Q: What does PBE0-D3(BJ)//ωB97X-D3(BJ) give for the formation of the RhH⁺/Cl⁻ ion pair in electron collisions with free RhHCl molecules (remark: not checked against measurements)?
A: The thermochemical onset at 0 K is 8.18 eV.

Q: What does r²SCAN-D4//ωB97X-D3(BJ) give for the gas-phase dissociative electron attachment e⁻ + Ta(NtBu)(NH2)3 → Ta(NH2)3⁻ + NtBu (remark: not checked against measurements)?
A: The thermochemical onset at 0 K is 6.09 eV.

Q: What does B2GP-PLYP-D3(BJ)//ωB97X-D3(BJ) give for Nb(NH$_{2}$)$_{2}$⁻ formation by electron attachment to gas-phase NbO(NH$_{2}$)$_{2}$ with loss of a neutral oxygen atom (remark: not checked against measurements; spin-contaminated)?
A: The thermochemical onset at 0 K is 7.68 eV.

Q: What does ωB97M-V//ωB97X-D3(BJ) give for the formation of the BFCl⁺/F⁻ ion pair in electron collisions with free BF$_{2}$Cl molecules (remark: not checked against measurements)?
A: The thermochemical onset at 0 K is 11.67 eV.

Task: estimate the ωB97M-V//ωB97X-D3(BJ) result for W–I bond scission on electron attachment to gas-phase WI giving W⁻ and neutral I (remark: not checked against measurements; includes a large, rough spin-orbit shift).
Answer: thermochemical onset at 0 K 1.81 eV

Task: estimate the r²SCAN-D4//ωB97X-D3(BJ) result for electron-impact polar dissociation of ClF gas to F⁻ + Cl⁺ (remark: not checked against measurements).
Answer: thermochemical onset at 0 K 12.33 eV

Q: What does r²SCAN-D4//ωB97X-D3(BJ) give for the gas-phase dissociative ionization e⁻ + AlH2(OiPr) → AlH2⁺ + OiPr + 2 e⁻ (remark: not checked against measurements)?
A: The thermochemical onset at 0 K is 12.01 eV.

Task: estimate the ωB97M-V//ωB97X-D3(BJ) result for the gas-phase dissociative ionization e⁻ + WO(NMe2) → WO⁺ + NMe2 + 2 e⁻ (remark: not checked against measurements).
Answer: thermochemical onset at 0 K 11.49 eV

Task: estimate the CCSD(T)//ωB97X-D3(BJ) result for the formation of the GaCl$_{2}$⁺/F⁻ ion pair in electron collisions with free GaFCl$_{2}$ molecules (remark: not checked against measurements).
Answer: thermochemical onset at 0 K 10.06 eV

Task: estimate the B2GP-PLYP-D3(BJ)//ωB97X-D3(BJ) result for the gas-phase dissociative electron attachment e⁻ + Sb(SiMe3)3 → Sb(SiMe3)2 + SiMe3⁻ (remark: not checked against measurements).
Answer: thermochemical onset at 0 K 2.02 eV

Task: estimate the B2GP-PLYP-D3(BJ)//ωB97X-D3(BJ) result for the WF$_{5}$⁺ + NH$_{2}$ + 2e⁻ channel in electron ionization of gas-phase WF$_{5}$(NH$_{2}$) (remark: not checked against measurements).
Answer: thermochemical onset at 0 K 12.43 eV

Task: estimate the CCSD(T)//ωB97X-D3(BJ) result for the gas-phase dissociative electron attachment e⁻ + SiH(OEt) → SiH⁻ + OEt (remark: not checked against measurements; a structure keeps a stray imaginary mode).
Answer: thermochemical onset at 0 K 3.44 eV

Q: What does PBE0-D3(BJ)//ωB97X-D3(BJ) give for the electron-attachment-induced cleavage of vapor-phase AsH(NH$_{2}$) into neutral As(NH$_{2}$) and the atomic hydrogen anion (remark: not checked against measurements; a ground state's spin is unsure)?
A: The thermochemical onset at 0 K is 2.25 eV.

Task: estimate the ωB97M-V//ωB97X-D3(BJ) result for the gas-phase dissociative electron attachment e⁻ + InH2(NHMe) → InH(NHMe) + H⁻ (remark: not checked against measurements).
Answer: thermochemical onset at 0 K 2.34 eV

Q: What does CCSD(T)//ωB97X-D3(BJ) give for the gas-phase dissociative ionization e⁻ + HfCl3(OH) → HfCl3 + OH⁺ + 2 e⁻ (remark: not checked against measurements)?
A: The thermochemical onset at 0 K is 18.73 eV.

Q: What does ωB97M-V//ωB97X-D3(BJ) give for the gas-phase dissociative electron attachment e⁻ + SnMe3(O2CH) → SnMe2(O2CH) + CH3⁻ (remark: not checked against measurements)?
A: The thermochemical onset at 0 K is 2.94 eV.